Calculated properties

## Cu2NiCl6 (No. 12)
r2SCAN+U results
calculated lowest direct bandgap: 0.98 eV

## MgSi2P2S2 (No. 43)
HSE06 results
calculated lowest direct bandgap: 2.94 eV